DFT results

trigonal TaTi<sub>2</sub>SiC<sub>4</sub> (space group P3m1), (10-10) plane strained biaxially by -1.5%; HSE06 hybrid DFT; mean atomic volume 12.4 Å³/atom
zeta-MnZn<sub>13</sub>; HSE06 hybrid DFT (remark: doubtful); mean atomic volume 15.3 Å³/atom
hexagonal Ru<sub>7</sub>Pt (space group P-6m2); DFT (PBEsol); density of states within about 0.2 eV of the Fermi energy 0.843 states/eV per atom
orthorhombic Ba<sub>2</sub>TlP<sub>2</sub> (space group Cmc2<sub>1</sub>); PET-OMat-S (machine-learned potential); enthalpy of formation -0.72 eV/atom
tetragonal MgAc<sub>2</sub>O<sub>4</sub> (space group I4/mmm); HSE06 hybrid DFT; computed energy band gap 3.87 eV
orthorhombic Sr<sub>3</sub>Zn<sub>6</sub>Sn<sub>3</sub>PbGe<sub>2</sub> (space group Fmm2); DFT (PBEsol); enthalpy of formation -0.32 eV/atom
tetragonal Nd<sub>2</sub>FeIrO<sub>6</sub> (space group P4/mmm); DFT (PBEsol); density of states within about 0.2 eV of the Fermi energy 1.871 states/eV per atom; spin polarization near the Fermi level 59.10 %; largest on-site spin moment 3.096 Bohr magnetons
Fe2TeSeS2 (space group Pm); HSE06 hybrid DFT (remark: doubtful); computed minimum direct band gap 0.529 eV